Calculations on AuRbCs2C4N4 (Cc) with r2SCAN yield an average electron effective mass of 1.98 m0.
With PBEsol, we obtain for ordered Sc0.5Al0.5N (R3m) (at p = 16 GPa) (remark: doubtful) an average electron effective mass of 1.51 m0.
With LDA, we obtain for AlZnAgSe3 (Cm) an average electron effective mass of 0.09 m0.
Calculations on SnCaAg2S4 (I-42m) with PBEsol yield an average electron effective mass of 0.20 m0.